DFT results

[r²SCAN+rVV10] fluorinated anatase TiO2(101), with 5.2 terminal F and 5.2 bridging F per nm², surface Ti atom (bonded to 2 F and 4 O, and to O of the adsorbate; 1.5 Å below the adsorbate-free surface's top heavy atom) beside intact adsorbed HCOOH, surface concentration Γ = 0.86 nm⁻²: minimum bond distance r_min(Ti–F) = 1.76 Å, longest Ti–F bond length = 1.99 Å, minimum bond distance r_min(Ti–O) = 1.91 Å, longest Ti–O bond length = 2.14 Å, r(Ti_surf–O_ads) = 2.19 Å